Calculated properties

Within r2SCAN+rVV10//rev-vdW-DF2, NH3(ads) on TiN(100) with N/Ti termination (remark: the same calculation in rev-vdW-DF2 missed its lab check) is found to have an adsorption energy (negative values indicate binding) of -0.93 eV.
Within rev-vdW-DF2//r2SCAN+rVV10, Hf(NMe2)4 adsorbed on bare monoclinic HfO2(-111) (molecular adsorbate, areal density 0.76 nm⁻²) (remark: not checked against measurements) is found to have an E_ads (negative for stable adsorption) of -3.16 eV.
Within HSE06-D3//r2SCAN+rVV10, InMe3 adsorbed on Si(100)-(2×1), with one Cl on each dimer atom (molecular adsorbate, areal density 0.85 nm⁻²) (remark: not checked against measurements; at best metastable, as a reacted form is lower in r2SCAN+rVV10) is found to have an E_ads (negative for stable adsorption) of -0.47 eV.
Within r2SCAN+rVV10, BuOH adsorbed on bare RuO2(110) (molecular adsorbate, areal density 0.85 nm⁻²) (remark: this method missed its lab check; the slab's magnetism is unchecked; the slab's magnetism is probably much exaggerated) is found to have an E_ads (negative for stable adsorption) of -2.19 eV.
Within HSE06-D3//r2SCAN+rVV10, atomic Cl adsorbed on bare Ge(111), with adatoms and rest atoms (2×2) (adsorbate density 0.60 nm^-2) (remark: the same calculation in r2SCAN+rVV10 missed its lab check; the gap nearly closes, so it's sensitive to the cell and method) is found to have an E_ads (negative for stable adsorption) of -3.41 eV and an adsorption energy E_ads, with ½ E(Cl2) as the adsorbate reference of -2.10 eV.
SiI3CH2CHCH2 adsorbed on Si-terminated CoSi2(111) was studied in rev-vdW-DF2 (remark: this method missed its lab check), where its adsorption energy (negative values indicate binding) equals -0.94 eV and its formation energy relative to CH4(g), SiH4(g), HI(g) and H2(g) equals -0.14 eV.
Within optB88-vdW//rev-vdW-DF2, Ir(CH2CHCH2)(CO)3 adsorbed on the Ir (111) facet (remark: the same calculation in rev-vdW-DF2 missed its lab check; a bond is so stretched that an adsorbate may be little more than its pieces; a ligand is bound by another atom than usual; some starts fell apart, so it may be short-lived) is found to have an adsorption energy (negative values indicate binding) of -3.78 eV and a formation energy relative to Ir(s), CH4(g), H2O(g) and H2(g) of 5.60 eV.
GaEt3 adsorbed on bare amorphous InGaZnO4 (molecular adsorbate, areal density 0.86 nm⁻²) was studied in HSE06-D3//r2SCAN+rVV10 (remark: not checked against measurements; partly dissociated, with a bond stretched by over 18%; one small patch, and a learned potential made the glass; at best metastable, as a reacted form is lower in r2SCAN+rVV10), where its E_ads (negative for stable adsorption) equals -2.02 eV.
Within HSE06-D3//r2SCAN+rVV10, Ga(iPr)3 adsorbed on hydroxylated α-Al2O3(0001), with 15.3 bridging OH per nm² (molecular adsorbate, areal density 0.73 nm⁻²) (remark: not checked against measurements) is found to have an E_ads (negative for stable adsorption) of -1.19 eV.
Within r2SCAN+rVV10, HCl on α-cristobalite SiO2(101) with 4.9 Si-CH3/nm² (molecular adsorbate, areal density 0.61 nm⁻²) (remark: not checked against measurements) is found to have an E_ads (negative for stable adsorption) of -0.33 eV.
Ta(NtBu)(NEt2)3 adsorbed on a free monolayer of MoS2, with one top S in 16 missing (molecular adsorbate, areal density 0.72 nm⁻²) was studied in HSE06-D3//r2SCAN+rVV10 (remark: not checked against measurements; the gap nearly closes, so it's sensitive to the cell and method), where its E_ads (negative for stable adsorption) equals -1.50 eV.
Within RPBE//rev-vdW-DF2, cod adsorbed on Ru(0001) (cod: 1,5-cyclooctadiene) (remark: the same calculation in rev-vdW-DF2 missed its lab check) is found to have an adsorption energy (negative values indicate binding) of -0.11 eV and a formation energy w.r.t. CH4(g) + H2(g) of 9.18 eV.
Within rev-vdW-DF2, SiH2I2 adsorbed on Mo(110), with half a layer of O in threefold hollows (2×1) (coverage 0.89 per nm², intact) (remark: not checked against measurements; at best metastable, as a reacted form is lower in r2SCAN+rVV10) is found to have an E_ads (negative for stable adsorption) of -0.78 eV.
CH3 adsorbed on Al-terminated θ-CuAl2(001) was studied in RPBE//rev-vdW-DF2 (remark: the same calculation in rev-vdW-DF2 missed its lab check), where its adsorption energy (negative values indicate binding) equals -1.95 eV and its formation energy w.r.t. CH4(g) + H2(g) equals 0.42 eV.
the NH3 + bare diamond(100)-(2×1) symmetric-dimer system (molecular adsorbate, areal density 0.99 nm⁻²) was studied in r2SCAN+rVV10 in VASP (remark: this method missed its lab check), where its E_ads (negative for stable adsorption) equals -1.04 eV.
MoO2Br2 on Si-terminated tetragonal MoSi2(112) was studied in r2SCAN+rVV10//rev-vdW-DF2 (remark: the same calculation in rev-vdW-DF2 missed its lab check; some starts fell apart, so it may be short-lived), where its adsorption energy (negative values indicate binding) equals -3.33 eV and its formation energy relative to Mo(s), HBr(g), H2O(g) and H2(g) equals -3.80 eV.
Within RPA@PBEsol//r2SCAN+rVV10, HF adsorbed on 4H-SiC(0001), with one H on each top Si atom (coverage 1.02 per nm², intact) (remark: not checked against measurements) is found to have an E_ads (negative for stable adsorption) of -0.03 eV.
Within vdW-DF2, N2H4 adsorbate on a clean NiAl(110) substrate (molecular adsorbate, areal density 1.08 nm⁻²) (remark: the same calculation in r2SCAN+rVV10 missed its lab check) is found to have an E_ads (negative for stable adsorption) of -0.80 eV.
CH3 on CH/Rh(111) at a precoverage of 4.0 CH/nm² (surface cell area 1.01 nm²) was studied in r2SCAN+rVV10//rev-vdW-DF2 (remark: the same calculation in rev-vdW-DF2 missed its lab check on clean surfaces; the slab's lower magnetic state isn't used), where its adsorption energy (negative values indicate binding) equals -1.96 eV and its shift in adsorption energy vs. the clean surface (positive if weaker) equals 0.17 eV.
Within r2SCAN+rVV10//rev-vdW-DF2, AlF2I adsorbed on an aluminum-terminated γ-TiAl(110) slab (remark: the same calculation in rev-vdW-DF2 missed its lab check; the slab's lower magnetic state isn't used) is found to have an adsorption energy (negative values indicate binding) of -2.54 eV and a formation energy relative to Al(s), HF(g), HI(g) and H2(g) of -6.02 eV.
Ru(EtCp)2 adsorbed on Al-terminated RuAl(100) precovered with 1.2 (EtCp) per nm² (surface cell area 1.61 nm²) was studied in r2SCAN+rVV10//rev-vdW-DF2 (remark: the same calculation in rev-vdW-DF2 missed its lab check on clean surfaces; the search may have missed a lower arrangement of the layer), where its adsorption energy (negative values indicate binding) equals -0.73 eV and its shift in adsorption energy vs. the clean surface (positive if weaker) equals 0.06 eV.
Within HSE06-D3//r2SCAN+rVV10, H2S adsorbed on fluorinated anatase TiO2(001), with 4.7 terminal F per nm² (molecular adsorbate, areal density 0.78 nm⁻²) (remark: not checked against measurements; the real surface's reconstruction is left out) is found to have an E_ads (negative for stable adsorption) of -0.55 eV.
Within r2SCAN+rVV10, SiMe3(NHSiMe3) adsorbed on amorphous Si2N2O with 1.7 NH2, 3.4 OH and 3.4 NH per nm² (coverage 0.85 per nm², intact) (remark: not checked against measurements; one small patch, and a learned potential made the glass; the surface is metastable, as it has a lower form) is found to have an E_ads (negative for stable adsorption) of -0.87 eV.
Within rev-vdW-DF2, Al(CH3)ClI adsorbed on Al-terminated Al3Ti(110) (remark: this method missed its lab check; some starts fell apart, so it may be short-lived) is found to have an adsorption energy (negative values indicate binding) of -1.89 eV and a ΔE_f (vs. Al(s), CH4(g), HCl(g), HI(g), H2(g)) of -3.30 eV.
AlMeCl2 adsorbed on hydroxylated monoclinic ZrO2(-111), with 4.5 bridging OH per nm² (molecular adsorbate, areal density 0.75 nm⁻²) was studied in rev-vdW-DF2//r2SCAN+rVV10 (remark: not checked against measurements; counts from the monomer, though the vapour can be largely dimers; a bond of the surface opens), where its E_ads (negative for stable adsorption) equals -2.91 eV.
CH4 adsorbed on the bare (111) facet of Al (molecular adsorbate, areal density 0.91 nm⁻²) was studied in r2SCAN+rVV10 (remark: this method missed its lab check), where its E_ads (negative for stable adsorption) equals -0.12 eV.
Within ωB97M-V//r2SCAN+rVV10, the NH3/Si0.5Ge0.5(100) adsorption system, clean p(2×2) substrate with buckled dimers (molecular adsorbate, areal density 0.82 nm⁻²) (remark: the same calculation in r2SCAN+rVV10 missed its lab check; one random arrangement of the alloy) is found to have an E_ads (negative for stable adsorption) of -1.66 eV.
SiH4* on Si-terminated NbSi2(10-12) was studied in rev-vdW-DF2 (remark: this method missed its lab check; some starts fell apart, so it may be short-lived), where its adsorption energy (negative values indicate binding) equals -0.85 eV.
Within optB88-vdW//rev-vdW-DF2, AlH(CH3)2(ads) on CoAl(110) with Al/Co termination (remark: the same calculation in rev-vdW-DF2 missed its lab check; some starts fell apart, so it may be short-lived) is found to have an adsorption energy (negative values indicate binding) of -2.49 eV and an energy of formation from Al(s), CH4(g) and H2(g) of -0.88 eV.
Within rev-vdW-DF2, H2O on an initially clean (010) face of NiSi, orthorhombic Pnma cell, shortest axis b (molecular adsorbate, areal density 0.89 nm⁻²) (remark: not checked against measurements; the thin slab distorts; the surface is metastable, as it has a lower form) is found to have an E_ads (negative for stable adsorption) of -0.61 eV.
Within RPBE-D3//r2SCAN+rVV10, CF4 on the pristine bixbyite In2O3 (111) surface (molecular adsorbate, areal density 0.56 nm⁻²) (remark: not checked against measurements) is found to have an E_ads (negative for stable adsorption) of -0.12 eV.
SF6 adsorbed on the bare (111) facet of Cu (molecular adsorbate, areal density 1.14 nm⁻²) was studied in rev-vdW-DF2 (remark: the same calculation in r2SCAN+rVV10 missed its lab check; at best metastable, as a reacted form is lower in r2SCAN+rVV10), where its E_ads (negative for stable adsorption) equals -0.18 eV.